Computed values

Q: What does DFT (LDA) give for PbTaNbO6 (Cm)?
A: The electron band mass is 1.00 m₀.